{"compound": "sodium zinc orthosilicate(011) surface", "space_group": "Pc", "method": "r2SCAN+rVV10", "remark": "may be polar", "surface energy [J/m2]": 0.95}
{"compound": "cubic Laves phase CaIr₂", "method": "r²SCAN", "spin polarisation of the current, negative for the minority spin [%]": 32, "lowest plasma frequency of any direction [eV]": 3.76, "highest plasma frequency of any direction [eV]": 3.76, "resistivity times mean free path [10⁻¹⁶ Ω m²]": 16.0, "resistivity times mean free path, along the best axis [10⁻¹⁶ Ω m²]": 16.0, "resistivity times mean free path, along the worst axis [10⁻¹⁶ Ω m²]": 16.0}
{"compound": "strontium aluminum germanide Sr₃AlGe₂", "space_group": "C2/m", "method": "r²SCAN", "shear modulus [GPa]": 17, "Young's modulus [GPa]": 42}
{"compound": "lithium zirconium antimonide LiZrSb", "space_group": "P4/nmm", "method": "r²SCAN", "formation energy [eV/atom]": -0.74}
{"compound": "sodium gold antimonide Na₂AuSb", "space_group": "Cmcm", "method": "r2SCAN+rVV10", "magnetic moment [μB/atom]": 0.00}
{"compound": "calcium tin oxide Ca₃Sn₂O₇", "space_group": "Cmc2₁", "method": "r2SCAN0", "volume [Å³/atom]": 12.8}
{"compound": "HgBeSi₂N₄", "space_group": "I4̄", "method": "r²SCAN", "bulk modulus [GPa]": 201}
{"compound": "Al2GeO5", "space_group": "Pnnm", "method": "r²SCAN", "electrons' distance to the next band at their edge [eV]": 2.22, "holes' least distance to the next band, among the states near their edge [eV]": 0.10, "hole mass in the lightest direction [mₑ]": 1.98, "hole mass in the heaviest direction [mₑ]": 10.86, "distance from the holes' edge to the other spin's [eV]": 0.00, "holes' distance to the next band at their edge [eV]": 0.35}
{"compound": "intermetallic HoSc₂Fe₉(101̄7) surface", "space_group": "R3̄m", "method": "r²SCAN", "surface energy [J/m2]": 2.08}
{"compound": "Pb2O3", "space_group": "P21/c", "method": "r²SCAN", "magnetic moment [μB/atom]": 0.00}
{"compound": "Hf3BN2", "space_group": "Immm", "system": "(010) surface", "method": "RPBE", "remark": "on (010), next to B and Hf", "barrier to splitting gaseous N2 in RPBE [eV]": 1.32, "energy of N2's fragments side by side in RPBE [eV]": -2.35}
{"compound": "ScSI", "space_group": "Pmmn", "method": "optB86b-vdW", "volume [Å³/atom]": 29.1}
{"compound": "intermetallic Co₃Ru₄(112̄6) surface", "space_group": "R3̄m", "method": "r²SCAN", "remark": "perhaps lowered by a distortion", "surface energy [J/m2]": 2.49}
{"compound": "ZnGaSbTe", "space_group": "Pmn2₁", "system": "elements: metals", "method": "r2SCAN+rVV10", "energy of the cheapest swap of two unlike atoms [eV]": 0.50}
{"compound": "scandium hafnium oxide Sc₂HfO₅", "space_group": "Cmc2₁", "method": "r²SCAN", "density [g/cm³]": 5.41, "energy above competing phases [meV/atom]": 18, "cohesive energy [eV/atom]": 7.40}
{"compound": "magnesium mercury sulfide MgHgS₂", "space_group": "P4̄m2", "method": "r²SCAN", "binding energy of a hydrogen-like donor [meV]": 20.0, "orbital radius of a hydrogen-like donor [Å]": 29.8, "static permittivity that screens a point charge": 12.1}